{"formula": "θ-Al2O3", "sg": "C2/m", "case": "+0.8% biaxial strain in the (001) plane", "xc": "HSE06@PBE", "calculated Eg [eV]": 6.37, "lab value": "unstrained Al2O3 (θ, C2/m): band gap = 7.4 eV"}
{"formula": "baddeleyite-type TiO2", "xc": "HSE03", "calculated Eg [eV]": 3.49, "lab value": "TiO2 (tetragonal): band gap = 3.1 eV"}